Computed values

ZrTi3Te8 (space group R-3m) was studied in HSE12s, where its calculated band gap equals 0.00 eV.